FeB-type HfSi [Pnma] (-1% uniaxial strain along [100]) was studied in rev-vdW-DF2, where its density of states within about 0.2 eV of the Fermi level equals 0.212 states/eV per atom, its energy relative to the unstrained cell equals 1.022 meV/atom and its uniaxial stress, positive in tension equals -1.857 GPa.